{"compound": "BaBiBS4", "space_group": "C2/m", "method": "r2SCAN", "hole effective mass mh* harmonically averaged over directions [m0]": 0.800}
{"compound": "Al9NiRu2Ti4", "space_group": "P4mm", "system": "+1% uniaxial strain along [001]", "method": "r2SCAN", "mean lateral strain ε_lat [%]": -0.347}